DFT results

Within DFT (r2SCAN), a substitutional S on the site of a threefold N with three Ga neighbours, near the interface between Al2O3 and GaN(0001) (distance from interface 2 1.2 Å, within GaN, (000-1) N-face in contact with Al2O3) (remark: one site in one model; not checked against measurements) is found to have a passivation reaction energy (negative if exothermic) exchanging atoms with orthorhombic S8 and N2 molecules (Fermi level at mid-gap of GaN) of -1.63 eV.